Simulation summary

| formula | case | theory | remark | result |
|---|---|---|---|---|
| alpha-Al2O3 | complex formed by substitutional La on the Al site and substitutional Ge on the Al site, charge +2, spin 1/2, about C1 symmetry, nucleus: O with 4 Al at 1.86 to 1.98 Å, 2.57 Å from the atom with the most spin | r2SCAN on HSE06 geometries | in a test radical the isotropic part was over 25% off the all-electron value | ¹⁷O isotropic hyperfine coupling constant -5.37 MHz; electron–nuclear dipolar coupling constant T for ¹⁷O (A∥ = A_iso + 2T) -6.69 MHz |
| a 5-atom Nb cluster on α-cristobalite SiO2(101) with 2.4 OSiMe3 and 2.4 OH per nm² | unreacted with the surface | DFT-PBEsol | the same calculation in r2SCAN+rVV10 missed its lab check; may include a change of the surface itself; an atom lies within the surface; the two forms lie at unlike depths, so it's no preference of shape; rests on an intact structure that is metastable against reacting with the surface; the flat form isn't level | heaped or upright form energy, taken relative to the flat-lying form -1.90 eV |